Simulation summary

We ran r2SCAN+rVV10 with HSE06 band edges on the point defect Mn_Ca in NaCl-type CaSe (growth conditions giving the lowest defect formation energy) and found that its formation energy with Fermi level at valence band top (charge +2) is 0.41 eV, its formation energy with Fermi level at valence band top (charge +1) is 0.22 eV and its formation energy with Fermi level at valence band top (charge 0) is 0.43 eV.

We ran r2SCAN with HSE06 band edges on the point defect Pt_La in hexagonal La2O3 (growth conditions giving the lowest defect formation energy) (remark: further charges may be stable) and found that its formation energy with Fermi level at valence band top (charge +3) is -1.87 eV, its formation energy with Fermi level at valence band top (charge +2) is -1.15 eV and its formation energy with Fermi level at valence band top (charge +1) is -0.06 eV.